* Sr3Ca3GeO8 (space group C2/m, monoclinic), ε_biax = +3% in the (001) plane, all other strains zero: vdW-DF-C09 computed bandgap 1.9 eV
* TiTaCr4 (space group F-43m, cubic), -2% equibiaxial strain in (110): MACE-MPA-0 (machine-learned potential) frequency of the lowest Γ-point optical mode (negative values denote imaginary frequencies) 125.5 cm^-1
* Mg5ZnO6 (space group P-3m1, trigonal), under an applied pressure of 20 GPa: MN15-L computed minimum direct band gap 5.045 eV
* HgScAu2Si2 (space group P-6m2, hexagonal): GGA-PBEsol E_form -0.4 eV atom⁻¹
* Ge2AlTaO6 (space group Pmm2, orthorhombic): GGA-PBEsol conduction-band effective mass 0.39 m0
* ordered Si2.5Ge0.5C2 (space group Cm, monoclinic): GGA-PBEsol volume per atom 12 A^3/atom
* GdPd2In (space group Fm-3m), +2% biaxial strain in the (001) plane, other dimensions held: optB88-vdW+U net magnetic moment μ 1.8 Bohr magnetons per atom
* Sr2Zn2O2SeTe (space group P3m1, trigonal): GGA-PBEsol E_form -1.7 eV atom⁻¹
* AlIn2GaO4F4 (space group Cm, monoclinic): r²SCAN volume per atom 13 A^3/atom
* NaLuTe2 (space group R-3m, rhombohedral): r²SCAN frequency of the lowest Γ-point optical mode (negative values denote imaginary frequencies) 94.50 cm^-1, mean clamped-ion dielectric constant 6.540, long-wavelength refractive index n∞ averaged over polarisation directions 2.557, Δn (ne − no) -0.373
* Co4Hf3V (space group Im-3m, cubic): PET-OMat-S (machine-learned potential) volume per atom 15 A^3/atom
* CsMgBeI5 (space group P1, triclinic): DFT-LDA (remark: doubtful: it includes the strain energy of another functional's geometry) E_form -1.3 eV atom⁻¹
* Sc3GeSe2 (space group Immm), +1.5% uniaxial strain along [100]: TM volume per atom 20 A^3/atom
* Co3IrSb4Te4 (space group R3): SevenNet-0 (machine-learned potential) VRH shear modulus G 31.11 GPa, Young's modulus (Voigt–Reuss–Hill average) 84.94 GPa, highest Γ-point phonon frequency of the simulation cell 166.9 cm^-1, formation energy referenced to the P213 phases of IrSbTe and CoSbTe -0.632 meV atom⁻¹, νH 0.365, longitudinal wave speed cL in a polycrystal 4.062 km s⁻¹
* ZrPd8 (space group I4/mmm): r²SCAN DOS within ~0.4 eV of EF 0.837 states/eV per atom, highest Γ-point phonon frequency of the simulation cell 195.4 cm^-1
* Li2CoSnS4 (space group I-42m, tetragonal): HSE orientationally averaged effective hole mass (harmonic average) 1.273 m0, largest atomic spin magnetic moment 2.602 μB
* Ti3VCN (space group Imm2, orthorhombic): HSE (remark: doubtful: it includes the strain energy of another functional's geometry) E_form -1.0 eV atom⁻¹
* AuRh (space group P-6m2): GGA-PBEsol net magnetic moment μ 0.3 Bohr magnetons per atom
* CdPb5Se6 (space group C2/m, monoclinic): r²SCAN E_form -0.7 eV atom⁻¹
* GaAsO4 (space group Cmmm, orthorhombic): GGA-PBEsol bulk modulus B0 201 GPa
* Ti3Zn2Ga (space group Cmmm, orthorhombic): PBEsol+SOC DOS within ~0.2 eV of EF 0.942 states/eV per atom
* BiInSb2Te6 (space group R3m): r2SCAN+D3(BJ) E_form -0.2 eV atom⁻¹
* LiAlSnPbO6 (space group R3, rhombohedral): r2SCAN-L volume per atom 11 A^3/atom
* ordered Ge0.25Si0.75 (space group P3m1, trigonal), +2.4% equibiaxial strain in (0001): ωB97X computed bandgap 5.1 eV